Calculated properties

Compound, Symmetry, System, Functional, Result
W3Te4, P6_3/m, "+3% uniaxial strain along [1-100], other dimensions held", r2SCAN meta-GGA, N(E) within ~0.4 eV of EF 0.589 states/eV per atom; strain energy 4.796 meV/atom; σ_uniaxial (tensile > 0) 1.908 GPa
ScAlIr2, P4/mmm, -, TPSS, N(E) within ~0.4 eV of EF 0.182 states/eV per atom